Computed values

Q: What does r2SCAN+rVV10 give for the removal of one surface atom as SiBr(g) on bare buckled-dimer Si(100), p(2×2) cell, following bromine adsorption to 3.4 × 10¹⁴ cm⁻² (A = 1.18 nm² per surface cell) (remark: not checked against measurements; an upper bound)?
A: The removal energy at the easiest site found, with any ligands taken from the surface is 6.08 eV.

Q: What does DFT (r2SCAN) give for the 30° Shockley partial dislocation on the basal plane in hexagonal SiC (P63mc) (4H polytype, Burgers vector 1/3⟨1-100⟩, line along ⟨11-20⟩, glide plane (0001), core structure: glide set, with its core atoms paired along the line, dipole array with cores 17 Å apart) (remark: not checked against measurements)?
A: The shortest Si–C bond at the C dislocation core is 1.81 angstrom, the length of the most extended silicon–carbon bond at the carbon core is 1.98 angstrom and the C–C bond distance in the C core is 1.74 angstrom.